Simulation summary

Compound & Symmetry & Theory & Result \\
\hline
Ba3Ag8 & Immm & r2SCAN & V/N 28 Å3/atom \\
BiReO4 & Cmcm & r2SCAN & intensity reflection coefficient at 450 nm 20 %; intensity reflection coefficient at 550 nm 37 %; intensity reflection coefficient at 633 nm 51 %; intensity reflection coefficient at 650 nm 55 % \\
Fe4ZnAl & Cmcm & r2SCAN & V/N 12 Å3/atom \\
Ag2HgSI2 & Cmc21 & r2SCAN+rVV10 & Ag 4d orbital occupancy per atom 9.9; Ag 4d-band center vs. VBM (occupied states) -2.83 eV; Hg 5d orbital occupancy per atom 9.9; Hg 5d-band center vs. VBM (occupied states) -6.78 eV; S 3p orbital occupancy per atom 4.8; S 3p-band center vs. VBM (occupied states) -3.20 eV \\
Ta2Cu3Ge & P6_3/mmc & r2SCAN & Ta 5d orbital occupancy per atom 4.2; occupied Ta 5d band center relative to the Fermi level -1.91 eV; Cu 3d orbital occupancy per atom 9.7; occupied Cu 3d band center relative to the Fermi level -3.45 eV; Ge 4s orbital occupancy per atom 1.4; occupied Ge 4s band center relative to the Fermi level -9.80 eV \\
C6H5N2Cl & P-1 & r2SCAN+rVV10 & electron band mass 14.00 m₀ \\
Mg4RuIrSn2 & P-6m2 & r2SCAN & electronic density of states at the Fermi level N(EF) 0.61 per eV per atom \\
Ba5PtAu2O & Cmc2_1 & r2SCAN & stiffness matrix element C11 47.6 GPa; stiffness matrix element C12 19.1 GPa; stiffness matrix element C13 22.0 GPa; stiffness matrix element C22 33.4 GPa; stiffness matrix element C23 15.2 GPa; stiffness matrix element C33 26.5 GPa \\